DFT-r2SCAN predicts that MoSi3C4 (space group P3m1) has a unit cell dimension a of 3.095 Å and a lattice constant c of 10.59 Å.

DFT (LDA) gives Nb2MoN3 (space group Cmcm) a unit cell dimension a of 8.751 Å, a b of 5.070 Å, a lattice constant c of 5.439 Å, a ρ_calc of 8.912 g/cm3, an average nearest-neighbour interatomic distance of 2.158 Å and a shortest interatomic distance of 2.153 Å.

DFT-PBEsol gives Bi substituting for Te (site 1 of 3) in Ge4STe3 (space group Pm) (8.33% Bi) a unit cell dimension a of 4.200 Å, a b of 4.053 Å, a lattice constant c of 11.72 Å, an average distance from the dopant site to its 6 nearest neighbors of 2.949 Å and a volumetric strain based on volume per atom of -0.106 %.

DFT-r2SCAN gives As3Ga7Sb4 (space group P1, no. 1) a unit cell dimension a of 4.204 Å, a b of 9.352 Å and a lattice constant c of 10.28 Å.

DFT-PBEsol predicts that HfTi2N3 (space group P-3m1) has a unit cell dimension a of 3.059 Å, a lattice constant c of 7.420 Å, a ρ_calc of 8.733 g/cm3, an average nearest-neighbour interatomic distance of 2.143 Å and a shortest interatomic distance of 2.118 Å.

DFT-PBE predicts that Al substituting for Si in Ge3Si3N8 (space group P31c) (1 in 6) has a unit cell dimension a of 8.090 Å, a lattice constant c of 5.840 Å, an average distance from the dopant site to its 4 nearest neighbors of 1.855 Å and a volumetric strain based on volume per atom of 1.840 %.

DFT-PBEsol predicts that ordered Cs0.5Rb0.5 (space group P21/m, no. 11) has a unit cell dimension a of 5.050 Å, a b of 8.376 Å, a lattice constant c of 9.178 Å, a ρ_calc of 1.879 g/cm3, an average nearest-neighbour interatomic distance of 4.957 Å and a conventional unit cell angle β of 96.18 degrees.

DFT-r2SCAN gives an As-on-S substitution in Ag3SBr (silver sulfide bromide) (space group R3, no. 146) (1 in 7) a unit cell dimension a of 6.781 Å, a lattice constant c of 8.450 Å, an average distance from the dopant site to its 6 nearest neighbors of 2.578 Å and a volumetric strain based on volume per atom of 0.312 %.

DFT-PBEsol gives wollastonite (calcium metasilicate) (space group P-1, no. 2) a unit cell dimension a of 7.079 Å, a b of 7.325 Å and a lattice constant c of 7.918 Å.

DFT-r2SCAN predicts that a Si-on-In substitution (next to 1 As and 5 P) in AsIn3P2 (space group I4/mmm, no. 139) (1 in 15) has a unit cell dimension a of 3.931 Å, a lattice constant c of 16.65 Å, an average distance from the dopant site to its 6 nearest neighbors of 2.556 Å and a volumetric strain based on volume per atom of -0.292 %.

PBE+D3(BJ) gives VTaTe4 (space group P2/m) a unit cell dimension a of 6.308 Å, a b of 3.624 Å, a lattice constant c of 6.475 Å, a ρ_calc of 8.329 g/cm3, an average nearest-neighbour interatomic distance of 2.718 Å and a conventional unit cell angle β of 90.09 degrees.

DFT-PBE gives an Ag-on-Si substitution (site 2 of 2) in ordered Ge0.25Si0.75O2 (space group Immm, no. 71) (1 in 9) a unit cell dimension a of 5.571 Å, a b of 6.115 Å, a lattice constant c of 6.202 Å, an average distance from the dopant site to its 6 nearest neighbors of 2.017 Å and a volumetric strain based on volume per atom of 4.070 %.

DFT-PBEsol predicts that GeC (germanium carbide) (space group P-6m2, no. 187) has a unit cell dimension a of 3.200 Å, a lattice constant c of 5.509 Å, a ρ_calc of 5.754 g/cm3, an average nearest-neighbour interatomic distance of 1.788 Å and an average distance between Ge and its 3 nearest neighbours of 1.989 Å.

DFT-PBE gives NiAgIn4 (space group I422) a unit cell dimension a of 6.777 Å, a lattice constant c of 5.496 Å, a ρ_calc of 8.234 g/cm3, an average nearest-neighbour interatomic distance of 2.844 Å and a shortest interatomic distance of 2.748 Å.

PBE+D3(BJ) predicts that a Cl-on-S substitution (site 6 of 7) in ordered GeS1.4Se0.6 (space group P3m1, no. 156) (14.3% Cl) has a unit cell dimension a of 3.487 Å, a lattice constant c of 29.43 Å, an average distance from the dopant site to its 3 nearest neighbors of 2.655 Å and a volumetric strain based on volume per atom of 2.087 %.

DFT-PBEsol gives Se substituting for P in Al2NP (space group P3m1) (1 in 9) a unit cell dimension a of 3.471 Å, a lattice constant c of 5.801 Å, an average distance from the dopant site to its 4 nearest neighbors of 2.407 Å and a volumetric strain based on volume per atom of 1.284 %.

DFT-r2SCAN predicts that C substituting for N (next to 4 Sc and 2 Y) in Y2Sc3N5 (space group Immm) (1 in 15) has a unit cell dimension a of 3.300 Å, a b of 4.709 Å, a lattice constant c of 16.56 Å, an average distance from the dopant site to its 6 nearest neighbors of 2.351 Å and a volumetric strain based on volume per atom of 0.821 %.

DFT-PBEsol gives a Ge-on-Si substitution in E-phase NiSiTi (1 in 8) a unit cell dimension a of 6.103 Å, a b of 3.636 Å, a lattice constant c of 6.967 Å, an average distance from the dopant site to its 9 nearest neighbors of 2.495 Å and a volumetric strain based on volume per atom of 0.674 %.

DFT-PBEsol gives a S-on-N substitution in wurtzite indium nitride (12.5% S) a unit cell dimension a of 3.610 Å, a lattice constant c of 5.894 Å, an average distance from the dopant site to its 4 nearest neighbors of 2.483 Å and a volumetric strain based on volume per atom of 7.544 %.

DFT-r2SCAN predicts that rutile-type tungsten dioxide has a unit cell dimension a of 4.965 Å, a lattice constant c of 2.677 Å, a ρ_calc of 10.86 g/cm3, an average nearest-neighbour interatomic distance of 1.962 Å and an average distance between W and its 6 nearest neighbours of 2.019 Å. As measured, WO2 (P21/c) has a density of 11.05 g/cm³.

DFT (LDA) predicts that ordered WGe0.5Si1.5 (space group Aem2, no. 39) has a unit cell dimension a of 9.086 Å, a b of 4.544 Å and a lattice constant c of 7.865 Å.

DFT-PBEsol predicts that N substituting for O in AgAlO2 (space group P63/mmc) (1 in 16) has a unit cell dimension a of 2.890 Å, a lattice constant c of 12.13 Å, an average distance from the dopant site to its 4 nearest neighbors of 1.946 Å and a volumetric strain based on volume per atom of 0.131 %.

DFT-PBEsol predicts that InMnO3 (space group P63/mmc, no. 194) (remark: not the ground state) has a unit cell dimension a of 3.356 Å and a lattice constant c of 11.74 Å.

DFT-PBEsol gives In substituting for Zn in Zn3Al2S6 (space group R3) (1 in 9) a unit cell dimension a of 6.563 Å, a lattice constant c of 18.41 Å, an average distance from the dopant site to its 4 nearest neighbors of 2.612 Å and a volumetric strain based on volume per atom of 3.059 %.